DFT results

- TaNbAsN (space group Pmm2): DFT (PBEsol) bulk modulus 237 GPa
- chalcopyrite AlGaAs2: HSE06 hybrid DFT calculated smallest direct gap 2.106 eV
- BiScS2 (space group No. 15), -2.4% [010] uniaxial strain, lateral dimensions fixed: DFT (PBEsol) lowest optical phonon at the zone centre (negative if imaginary) 37.57 cm⁻¹
- SrPbBa2O4 (space group No. 123): HSE06 hybrid DFT energy of formation -2.16 eV/atom
- Mo6Sn2O (space group P-3m1): DFT (PBEsol) volume 15.2 Å³/atom
- Sc2RuIr (space group P4/mmm): SevenNet-0 (machine-learned potential) elastic constant C44 36.06 GPa, Poisson's ratio (Hill average) 0.383, longitudinal speed of sound in a polycrystal 4.659 km/s, transverse speed of sound in a polycrystal 2.030 km/s, elastic Debye temperature 267.1 K
- CuPtCd4 (space group P4/mmm): r2SCAN+SOC (remark: doubtful) energy of mixing from PtCd2 and CuCd2 in the Fm-3m structure 5.014 meV/atom
- RbBaSrO6Br (space group R3m): GW (G0W0@PBE) calculated band gap 3.23 eV
- rhombohedral boron nitride: r2SCAN+rVV10 lattice constant a 2.502 Å, lattice constant c 9.680 Å, density 2.356 g/cm³, mean distance to the nearest neighbour 1.445 Å, shortest distance from B to its first shell of neighbours 1.445 Å, longest distance from B to its first shell of neighbours 1.445 Å; vs observed: a = 2.504, c = 10 Å (r-BN, 298 K, X-ray structural analysis), density 2.25 g/cm³ (rhombohedral)
- zincblende aluminum phosphide (space group No. 216), under biaxial strain of +0.5% in the (110) plane: r2SCAN meta-GGA energy relative to the unstrained cell 0.601 meV/atom, mean in-plane stress, positive in tension 0.950 GPa
- Ga3AlSc4 (space group No. 8): PET-OMAD-S (machine-learned potential) volume 19.1 Å³/atom
- Ti3InN (space group Pm-3m): r2SCAN+D3(BJ)-ATM+SOC calculated band gap 0.00 eV
- TaIrAl (space group Imma): DFT (PBEsol) (remark: without LO-TO splitting) top optical phonon 544 cm-1
- MgAg2SiTe4 (space group No. 121): DFT (PBEsol) elastic constant C13 40.06 GPa, elastic constant C33 55.83 GPa, elastic constant C44 19.30 GPa, Poisson's ratio (Hill average) 0.363, longitudinal speed of sound in a polycrystal 3.494 km/s, transverse speed of sound in a polycrystal 1.618 km/s
- Ag5CuPt2La4 (space group No. 42): BEEF-vdW energy of formation -0.50 eV/atom
- B5N2As3 (space group No. 44): r2SCAN meta-GGA lowest optical phonon at the zone centre (negative if imaginary) 136.9 cm⁻¹
- Pd2SrSiSb (space group No. 107): rev-vdW-DF2 energy of formation -0.65 eV/atom
- Ta2GaC (space group R3m): DFT (PBEsol) bulk modulus 212 GPa
- MgHg3SSe3 (space group No. 6): DFT-LDA volume 26.6 Å³/atom
- MnP-type nickel germanide, under biaxial strain of +1.6% in the (010) plane: MACE-MPA-0 (machine-learned potential) lowest optical phonon at the zone centre (negative if imaginary) 98.75 cm⁻¹
- CdZnSn2As4 (space group I-4), at 4.5 GPa: r2SCAN meta-GGA volume 25.1 Å³/atom
- germanium nitride (space group No. 220): r2SCAN+D3(BJ) static permittivity 11.2; vs observed: Ge3N4 (phase not stated): static permittivity 6.5 (film)
- LiBC (space group P-6m2): r2SCAN meta-GGA lowest optical phonon at the zone centre (negative if imaginary) 342.6 cm⁻¹
- SrBa4Te5 (space group No. 166), +3.6% strain applied along the [0001] axis: DFT (PBEsol) calculated smallest direct gap 1.827 eV
- SnSi6C (space group No. 111), under biaxial strain of -1.2% in the (001) plane: GFN1-xTB (tight binding) volume 19.5 Å³/atom
- PdKCsCl4 (space group No. 47), under biaxial strain of +1.5% in the (001) plane: HSE06 hybrid DFT calculated smallest direct gap 3.264 eV
- Au3AgLa (space group No. 44): PET-OMat-S (machine-learned potential) energy of formation -0.53 eV/atom
- AgBSe2 (space group No. 122): r2SCAN meta-GGA volume 19.1 Å³/atom
- InIr3 (space group No. 221), keeping the Pt3In lattice: DFT-LDA (remark: doubtful) mean Fermi velocity 3.050 10⁵ m/s
- BiTeF (space group No. 186), (0001) biaxial strain, ε_∥ = +2%, ε_⊥ = 0: r2SCAN meta-GGA static permittivity 67.6
- Sr4NBiO (space group I4mm): MACE-MPA-0+D3(BJ) (machine-learned potential) energy of formation -1.23 eV/atom
- ZrIr2Zn (space group P4/mmm): vdW-DF2 volume 16.9 Å³/atom